DFT results

FeGa2Sn [P4/nmm]
functional: r²SCAN
net moment: 0.65 μB/atom

MnPd [P21/c]
functional: r²SCAN
net moment: 0.00 μB/atom

Na3RuO4 [P2/c]
functional: r²SCAN
net moment: 0.00 μB/atom

Au5SbS4 [Cm]
functional: r2SCAN+rVV10
net moment: 0.00 μB/atom

Nb2MnH2 [P-3]
functional: r2SCAN+rVV10
net moment: 0.26 μB/atom

Th2BeSi [Pmmm]
functional: r²SCAN
net moment: 0.00 μB/atom

Rh2SbTe6 [R-3]
functional: r2SCAN+rVV10
net moment: 0.00 μB/atom

GaTiO3 [P21/m]
functional: r2SCAN+U
net moment: 0.00 μB/atom

TiTaN3 [Ibca]
functional: r2SCANh
net moment: 0.00 μB/atom

Cu2Ge2O5 [R-3m]
functional: r²SCAN
remark: the magnetic order is undecided
net moment: 0.06 μB/atom

GdCo3B2 [P6/mmm]
functional: r²SCAN
remark: the magnetic order is undecided
net moment: 0.00 μB/atom
observed: saturation moment per atom = 1.07 μB

CaCdSe2 [P3m1]
functional: r²SCAN
net moment: 0.00 μB/atom

Fe4S3 [P63]
functional: r2SCAN+rVV10
net moment: 0.00 μB/atom

Hf5Fe2Cu [P4/mmm]
functional: r²SCAN
remark: the magnetic order is undecided
net moment: 0.23 μB/atom

Ti3Os2O10 [P42/mnm]
functional: r2SCAN+U
net moment: 0.00 μB/atom

FePdPt [I4mm]
functional: r²SCAN
net moment: 1.30 μB/atom